{"compound": "Co-Pt-Zn compound CoPt9Zn2", "space_group": "#123", "method": "r2SCAN with spin–orbit coupling", "orbital moment per Co atom (M ∥ c) [μ_B]": 0.035, "orbital contribution to the Co magnetic moment with spins oriented along the a axis [μ_B]": 0.038}
{"compound": "Nb2MnFe", "space_group": "Fm-3m", "method": "r2SCAN with spin–orbit coupling", "orbital contribution to the Fe magnetic moment with spins oriented along the a axis [μ_B]": 0.033}
{"compound": "VRhSi", "space_group": "Pnma", "method": "r2SCAN with spin–orbit coupling", "orbital moment per V atom (M ∥ c) [μ_B]": -0.003}
{"compound": "nickel iridium gallium silicide (Ni4Ir2GaSi)", "space_group": "#115", "method": "r2SCAN with spin–orbit coupling", "orbital moment per Ir atom (M ∥ c) [μ_B]": 0.065, "orbital moment per Ga atom (M ∥ c) [μ_B]": -0.001, "orbital moment per Si atom (M ∥ c) [μ_B]": -0.002, "orbital contribution to the Ir magnetic moment with spins oriented along the a axis [μ_B]": 0.065, "orbital contribution to the Ga magnetic moment with spins oriented along the a axis [μ_B]": -0.005, "orbital contribution to the Si magnetic moment with spins oriented along the a axis [μ_B]": -0.004}
{"compound": "Ta-Fe-Ni-Ir compound TaFeNiIr", "space_group": "#47", "method": "r2SCAN with spin–orbit coupling", "orbital magnetic moment of iridium with spins along the b axis [μ_B]": 0.013}
{"compound": "MnFeSb", "space_group": "Pnma", "method": "r2SCAN with spin–orbit coupling", "orbital magnetic moment of manganese with spins along the b axis [μ_B]": 0.026, "orbital magnetic moment of iron with spins along the b axis [μ_B]": 0.071, "orbital magnetic moment of antimony with spins along the b axis [μ_B]": 0.006, "Mn orbital moment for magnetization along [−0.46 0 1] [μ_B]": 0.023, "Fe orbital moment for magnetization along [−0.46 0 1] [μ_B]": 0.067, "Sb orbital moment for magnetization along [−0.46 0 1] [μ_B]": 0.007}
{"compound": "YCo2Zn10", "space_group": "Fmmm", "method": "r2SCAN with spin–orbit coupling", "orbital contribution to the Y magnetic moment with spins oriented along the a axis [μ_B]": 0.007}
{"compound": "C2H12FeN10O6", "space_group": "#2", "method": "r2SCAN with spin–orbit coupling", "Fe orbital moment for magnetization along [1 −0.29 −0.08] [μ_B]": 0.038, "Fe orbital moment for magnetization along [0.13 1 −0.89] [μ_B]": 0.032}
{"compound": "Ti4Co2In5", "space_group": "P2/m", "method": "r2SCAN with spin–orbit coupling", "Co orbital moment for magnetization along [0.41 0 1] [μ_B]": 0.042, "Co orbital moment for magnetization along [1 0 −0.21] [μ_B]": 0.034}
{"compound": "CrPd4Cu", "space_group": "P4/mmm", "method": "r2SCAN with spin–orbit coupling", "orbital moment per Cr atom (M ∥ c) [μ_B]": 0.005, "orbital contribution to the Cr magnetic moment with spins oriented along the a axis [μ_B]": 0.018}
{"compound": "K2CrAs2", "space_group": "Ibam", "method": "r2SCAN with spin–orbit coupling", "orbital contribution to the Cr magnetic moment with spins oriented along the a axis [μ_B]": -0.008, "orbital contribution to the As magnetic moment with spins oriented along the a axis [μ_B]": 0.016, "orbital magnetic moment of chromium with spins along the b axis [μ_B]": -0.007, "orbital magnetic moment of arsenic with spins along the b axis [μ_B]": 0.015}
{"compound": "MnGaAlSe4", "space_group": "I-4", "method": "r2SCAN with spin–orbit coupling", "Mn orbital moment for magnetization along [0.09 0.54 1] [μ_B]": 0.013, "Mn orbital moment for magnetization along [1 0.15 −0.05] [μ_B]": 0.011}
{"compound": "Mg-Rh-Pd compound Mg2RhPd9", "space_group": "#123", "method": "r2SCAN with spin–orbit coupling", "orbital moment per Rh atom (M ∥ c) [μ_B]": 0.103, "Rh orbital moment for magnetization along [110] [μ_B]": 0.124}
{"compound": "scandium manganese germanide (ScMn2Ge2)", "space_group": "#139", "method": "r2SCAN with spin–orbit coupling", "Sc orbital moment for magnetization along [0 1 −0.88] [μ_B]": -0.002, "Mn orbital moment for magnetization along [0 1 −0.88] [μ_B]": 0.013, "orbital contribution to the Sc magnetic moment with spins oriented along the a axis [μ_B]": -0.002, "orbital contribution to the Mn magnetic moment with spins oriented along the a axis [μ_B]": 0.014}
{"compound": "Rh2Pt9Zn", "space_group": "P4/mmm", "method": "r2SCAN with spin–orbit coupling", "orbital moment per Rh atom (M ∥ c) [μ_B]": -0.001, "orbital contribution to the Rh magnetic moment with spins oriented along the a axis [μ_B]": 0.018}
{"compound": "V-Pd-Pt compound VPd8Pt2", "space_group": "#12", "method": "r2SCAN with spin–orbit coupling", "V orbital moment for magnetization along [−0.11 0 1] [μ_B]": 0.027, "Pt orbital moment for magnetization along [−0.11 0 1] [μ_B]": 0.069, "V orbital moment for magnetization along [0.92 0 1] [μ_B]": 0.032, "Pt orbital moment for magnetization along [0.92 0 1] [μ_B]": 0.059}
{"compound": "Cr-Co-Ru compound CrCoRu", "space_group": "#11", "method": "r2SCAN with spin–orbit coupling", "Cr orbital moment for magnetization along [104] [μ_B]": -0.006, "Ru orbital moment for magnetization along [104] [μ_B]": 0.035, "orbital magnetic moment of ruthenium with spins along the b axis [μ_B]": 0.033}
{"compound": "BaSnVF6", "space_group": "P1", "method": "r2SCAN with spin–orbit coupling", "V orbital moment for magnetization along [−0.86 −0.66 1] [μ_B]": -0.026, "V orbital moment for magnetization along [0.50 1 0.91] [μ_B]": -0.026}
{"compound": "Nb-Cr-Fe compound Nb5Cr4Fe", "space_group": "#123", "method": "r2SCAN with spin–orbit coupling", "orbital contribution to the Fe magnetic moment with spins oriented along the a axis [μ_B]": 0.025}
{"compound": "TiCrGaC", "space_group": "P-6m2", "method": "r2SCAN with spin–orbit coupling", "orbital moment per Cr atom (M ∥ c) [μ_B]": -0.010}
{"compound": "Nb-Co-Rh compound Nb2CoRh", "space_group": "#123", "method": "r2SCAN with spin–orbit coupling", "orbital moment per Rh atom (M ∥ c) [μ_B]": 0.012, "orbital contribution to the Rh magnetic moment with spins oriented along the a axis [μ_B]": 0.029}
{"compound": "TaFeB3", "space_group": "Cmcm", "method": "r2SCAN with spin–orbit coupling", "Ta orbital moment for magnetization along [1 0.02 0] [μ_B]": -0.007, "Fe orbital moment for magnetization along [1 0.02 0] [μ_B]": 0.047}
{"compound": "Ni-Ru-Rh-Ir compound NiRuRhIr", "space_group": "#160", "method": "r2SCAN with spin–orbit coupling", "orbital contribution to the Rh magnetic moment with spins oriented along the a axis [μ_B]": 0.015, "orbital contribution to the Ir magnetic moment with spins oriented along the a axis [μ_B]": 0.003}
{"compound": "Mn-Rh compound MnRh7", "space_group": "#225", "method": "r2SCAN with spin–orbit coupling", "orbital moment per Mn atom (M ∥ c) [μ_B]": 0.023, "orbital contribution to the Mn magnetic moment with spins oriented along the a axis [μ_B]": 0.023}